Simulation summary

r²SCAN-D4//ωB97X-D3(BJ) run on gaseous HfCp⁺, singlet, cation of: (cyclopentadienyl)hafnium (remark: a ground state's spin is unsure) finished: relative electronic energy of the triplet (singlet = 0) = -0.08 eV
r2SCAN run on InGaZnO4 (R3m) with [Sn_Ga] = 7.7×10²⁰ cm⁻³ (6.25% of all Ga sites), crystalline, separate Ga and Zn layers, periodic dopants (q = 0), undoped r2SCAN cell, w/o SOC (remark: not checked against measurements) finished: electron Fermi energy (EF − Ec) from the unperturbed host band structure at the same carrier concentration = 1.000 eV, DOS at the Fermi level in the rigid-band approximation (undoped host, same electron density) = 1.5e+21 per eV per cm³
ωB97X-D3(BJ) run on vapor-phase HI addition to MoO2Cl2 producing MoO(OH)Cl2I finished: ΔS‡ (298 K, 1 bar, singlet path, vs. separated reactants) = -146.0 J/(mol K), ZPE contribution to ΔH‡ relative to the separated reactants on the singlet surface = 0.1 kJ mol⁻¹
optB88-vdW//rev-vdW-DF2 run on Sc2C3 (scandium carbide) in I-43d (remark: not checked against measurements; has imaginary modes) finished: heat of formation = -0.41 eV/atom
LDA run on B-doped wurtzite GaN with B on 16.7% of cation sites, (0001) film, +3% biaxial strain, Ga40B8N48 SQS cell, homogeneous polarization switching via the h-BN-like structure (remark: the same calculation in r2SCAN+rVV10 missed its lab check; real films switch at far lower fields) finished: intrinsic coercive field for forward switching, from the steepest slope of the energy path = 37.4 MV/cm, ideal coercive field from the steepest point of the switching energy profile, backward = 37.5 MV/cm
rev-vdW-DF2 run on Cp/CoSi2(110) (Co/Si-terminated), simulation cell of 1.62 nm² in the surface plane finished: surface work function at 2.5 adsorbates/nm² = 3.60 eV, mean Bader charge per adsorbate at 2.5 per nm² = -1.56 e, surface work function at 3.7 adsorbates/nm² = 3.85 eV, mean Bader charge per adsorbate at 3.7 per nm² = -1.24 e, surface work function at 4.9 adsorbates/nm² = 4.55 eV, mean Bader charge per adsorbate at 4.9 per nm² = -1.25 e
HSE06 run on diamond cubic Si, Ru_i, charge 0, spin 1, about Td symmetry, nucleus: Si with 4 Si at 2.36 Å, 6.08 Å from the atom with the most spin, mean of 24 alike (remark: the isotropic part lacks core polarization) finished: smallest-magnitude principal value of the ²⁹Si hyperfine tensor = -0.49 MHz, median-magnitude eigenvalue of A(²⁹Si) = -0.52 MHz, ²⁹Si A-tensor eigenvalue of greatest magnitude = -1.30 MHz
HSE06+rVV10 on r²SCAN+rVV10 geometries run on single Ru atom on freestanding h-BN monolayer with a 21.8° tilt grain boundary of pentagon-heptagon (5-7) pairs containing B-B bonds (remark: the same calculation in r2SCAN+rVV10 missed its lab check) finished: Eb at the lowest-energy site, relative to the free atom (positive = bound) = 1.58 eV, transition-state energy relative to the isolated atom, for passage through the sheet = 1.16 eV, ΔE at the most stable site, relative to an adatom on the defect-free sheet = -0.78 eV, energy difference between the penetration transition state and an adatom on the pristine sheet, positive if the transition state is higher = 1.96 eV